Task: estimate the MACE-MPA-0 (machine-learned potential) result for rhombohedral Y₃InO₆ in R3.
Answer: S-wave velocity of the polycrystalline material 3.234 km/s and Debye characteristic temperature from elastic data 441.6 K

Q: What does mBEEF give for WC-type NbN in P-6m2 (-1% biaxial strain in the (10-10) plane)?
A: The density of electronic states g(E) within roughly 0.2 eV on either side of the Fermi level is 0.102 states/eV per atom, the strain energy is 5.620 meV atom⁻¹ and the average in-plane stress (tensile positive) is -7.624 GPa.

Task: estimate the r2SCAN+SOC result for orthorhombic Ir₅Al₃ in Cmmm (on the lattice of Pt5Al3).
Answer: density of electronic states g(E) within roughly 0.2 eV on either side of the Fermi level 0.798 states/eV per atom

Task: estimate the PBEsol result for tetragonal ZrSnO₄ in P-42₁m (2 + 2 superlattice).
Answer: directionally averaged lattice thermal conductivity κ_L at 300 K 16.84 W/(m·K), κ_L (⊥ c, 300 K) 15.74 W/(m·K), lattice thermal conductivity κ_L along c at 300 K 19.03 W/(m·K) and directionally averaged lattice thermal conductivity at 300 K without isotope scattering 17.16 W/(m·K)

Q: What does r²SCAN give for tetragonal In₃GaN₄ in I-42m (+2% biaxial strain in the (001) plane)?
A: The strain energy is 5.340 meV atom⁻¹ and the average in-plane stress (tensile positive) is 2.999 GPa.

Q: What does HSE06 give for tetragonal RbF₂ in I4/mmm (+2% uniaxial strain along [100])?
A: The density of electronic states g(E) within roughly 0.2 eV on either side of the Fermi level is 1.254 states/eV per atom and the average Fermi velocity is 1.404 10⁵ m/s.

Task: estimate the PBEsol result for MgZn7S4O4 in Cm.
Answer: modulus of rigidity (Hill average) 33.88 GPa, Hill Young's modulus E_H 91.28 GPa, highest Gamma-point phonon wavenumber of the calculated cell 552.4 1/cm, mixing enthalpy with respect to P3m1 MgZn₇O₈ and P3m1 MgZn₇S₈ 65.88 meV atom⁻¹, ν_VRH 0.347 and speed of sound (longitudinal, polycrystalline) 5.614 km/s

Task: estimate the rVV10 result for CaTlSeCl in R3m.
Answer: calculated lowest direct bandgap 2.417 eV

Task: estimate the MACE-MPA-0 (machine-learned potential) result for Ta2W2Ag in I4/mmm (remark: doubtful: it relaxed to a cell whose proportions differ from the given one's by over 8%).
Answer: incompressibility 189 GPa

Task: estimate the r²SCAN result for triclinic Cu₂TlAlSeS₃ in P1.
Answer: lattice parameter along the a axis 5.519 Å, lattice constant b 5.521 Å, lattice parameter c 6.743 Å, ρ 5.269 g/cm³ and mean nearest-neighbour (NN) spacing 2.335 Å

Task: estimate the HSE06+D3(BJ) result for rhombohedral HfMoS₄ in R3m.
Answer: V/N 18.6 Å3/atom

Q: What does HSE06 give for rhombohedral BaAg₂Zn in R-3m?
A: The calculated bandgap is 0.00 eV.

Q: What does r²SCAN give for rhombohedral Hf₃W₂ in R-3m (on the lattice of Ta3W2) (remark: without LO-TO splitting)?
A: The top zone-centre optical mode is 200 1/cm.

Q: What does RPA@r2SCAN give for hexagonal IrPd in P-6m2 (remark: doubtful: it includes the strain energy of another functional's geometry)?
A: The formation energy per atom is 0.15 eV per atom.

Q: What does rSCAN give for tetragonal Ti₄Al₃ in I4/mmm (on the lattice of V4Al3)?
A: The density of electronic states g(E) within roughly 0.2 eV on either side of the Fermi level is 1.085 states/eV per atom.

Q: What does optB86b-vdW give for GaNbO4 in F-43m?
A: The electron effective mass is 0.83 m0.

Q: What does PBEsol+U give for rhombohedral Mn₂YBiO₆ in R3?
A: The highest spin moment of any atom is 4.146 μB.

Q: What does HSE06 give for triclinic Zn₂SnSiSbP₃ in P1?
A: The highest Gamma-point phonon wavenumber of the calculated cell is 459.2 1/cm and the mixing enthalpy with respect to I-4 Zn₂SnSiP₄ and I-4 Zn₂SnSiSb₄ is 39.07 meV atom⁻¹.

Q: What does HSE06 give for ZrSn3S7Se in R3m (on the lattice of TiSn3S7Se)?
A: The calculated lowest direct bandgap is 1.363 eV.

Q: What does PET-MAD-S 1.6 (machine-learned potential) give for monoclinic K₂SnHfSe₄ in P2/m (+2.25% shear strain between [100] and [010]) (remark: without LO-TO splitting)?
A: The top zone-centre optical mode is 190 1/cm.

Q: What does LDA give for rhombohedral Ba₂GaAl in R3m?
A: The formation energy per atom is -0.30 eV per atom.

Task: estimate the r²SCAN result for Y6AlGaSe4 in C2/m (+1% biaxial strain in the (001) plane).
Answer: V/N 25.2 Å3/atom

Q: What does LDA give for monoclinic Cu₂AlGaSe₂Te₂ in C2?
A: The V/N is 23.6 Å3/atom.

Q: What does r²SCAN give for HgCd3O4 in Pmmm (+3% uniaxial strain along [010])?
A: The min. optical phonon freq. at Γ (imag. as negative) is 74.17 1/cm.

Task: estimate the r²SCAN result for monoclinic TaNb₃SbN₃ in Cm.
Answer: ρ 8.936 g/cm³, mean nearest-neighbour (NN) spacing 2.248 Å, lattice parameter along the a axis 10.59 Å, lattice constant b 2.940 Å, lattice parameter c 8.129 Å and β (conventional cell) 113.7 °

Task: estimate the EV93 result for Cd3Zn2S4Te in R3m.
Answer: electron effective mass 0.19 m0

Task: estimate the MACE-MPA-0 (machine-learned potential) result for monoclinic ScMo₅ in C2/m (at 3 GPa).
Answer: min. optical phonon freq. at Γ (imag. as negative) 126.2 1/cm

Task: estimate the HSE06 result for cubic CuPtSb in F-43m.
Answer: density of electronic states g(E) within roughly 0.2 eV on either side of the Fermi level 0.367 states/eV per atom and average Fermi velocity 11.16 10⁵ m/s

Task: estimate the SCAN0 result for rhombohedral TlCu₂InCl₆ in R-3 (at 4 GPa).
Answer: calculated bandgap 4.23 eV

Task: estimate the HSE06+D3(BJ) result for trigonal HfZr₃S₃Se₅ in P3m1.
Answer: calculated bandgap 0.77 eV

Task: estimate the r²SCAN result for Sc3HfZr2Ni6 in C2/m (+2% biaxial strain in the (001) plane, other dimensions held).
Answer: mean nearest-neighbour (NN) spacing 2.680 Å, minimum first-shell distance around Hf 2.691 Å and longest Hf–neighbour distance in the first coordination sphere 2.808 Å

Q: What does rev-vdW-DF2 give for monoclinic In₅N₂PSbAs in Cm?
A: The density of electronic states g(E) within roughly 0.4 eV on either side of the Fermi level is 0.156 states/eV per atom and the mixing enthalpy with respect to Cm In₅N₂PAs₂ and Cm In₅N₂PSb₂ is -1.734 meV atom⁻¹.